Computed values

Formula & System & Method & Remark & Reaction energy [eV] \\
\hline
Si(001)-(2×1) with no spectator adsorbates around the reaction site & reaction SiHCl2* → SiHCl* + Cl* (decomposition of an adsorbed fragment; the group's Cl moves to a surface Si atom that is three or more bonds from its site, and its Si atom bonds to a surface Si atom that is two bonds from its site) at the two atoms of one dimer (Si-SiHCl2 and Si-H), surface cell area 2.36 nm² & HSE06-D3(BJ)//r²SCAN+rVV10 & not checked against measurements; a state with two lone dangling bonds may have a lower, spin-polarized form; the reference surface relaxed to a lower form & -0.48 \\